With HSE06, we obtain for Ca on Ga's site next to interstitial F in wurtzite GaN (P63mc) (charge -1, spin 1/2, about C1 symmetry, nucleus: Ga with 4 N at 1.93 to 1.95 Å, 4.5 Å from the atom with the most spin) (remark: the isotropic part lacks core polarization) a principal value of A(⁶⁹Ga) closest to zero of 9.34 MHz, a middle principal value of A(⁶⁹Ga) by magnitude of 9.70 MHz and a largest-magnitude principal value of the ⁶⁹Ga hyperfine tensor of 25.9 MHz.